Calculated properties

cubic Ir (iridium) (Fm-3m), interstitial N paired with Ti substituting for Ir, 108-site cell, 1.87 Å separation, no common host neighbours, N with 3 Ir neighbours; r2SCAN; shortest N-Ir distance 1.90 Å